Calculated properties

- amorphous Al2O3 on amorphous InGaZn4O7, W on Zn's site with added H (charge +5; 1.9 Å into the amorphous InGaZn4O7 from the interface; nearest its centre are O at 0.9 Å, H at 1.3 Å and W at 1.3 Å) in a stack: PBEsol on HSE06 geometries (remark: atoms' shifts narrowly missed their lab check; one small model of the interface; includes a wider rearrangement of the stack; an unsure alignment) initial-state Zn 2p XPS shift produced by the defect at a single atomic site 2.9 Å from its center 1.43 eV, defect-induced initial-state O 1s binding-energy shift for one atom 3.0 Å from the defect center (lower-valued of 2 site types at that distance) 0.94 eV, defect-induced initial-state O 1s binding-energy shift for one atom 3.0 Å from the defect center (higher-valued of 2 site types at that distance) 1.40 eV, initial-state Zn 2p XPS shift produced by the defect at a single atomic site 3.1 Å from its center 1.55 eV, initial-state Al 2p XPS shift produced by the defect at a single atomic site 3.3 Å from its center 1.08 eV, initial-state O 1s XPS shift produced by the defect at a single atomic site 3.3 Å from its center 0.96 eV
- non-crystalline SiO$_{2}$ layer over a non-crystalline InGaZnO$_{4}$ underlayer, O vacancy with added NH (charge 0; 1.6 Å into the amorphous InGaZnO4 from the interface; nearest its centre are H at 0.5 Å, N at 0.5 Å and In at 2.3 Å) in a stack: PBEsol on HSE06 geometries (remark: atoms' shifts narrowly missed their lab check; one small model of the interface) defect-induced initial-state Zn 2p binding-energy shift averaged over 2 atoms 3.6 Å from the defect center 0.03 eV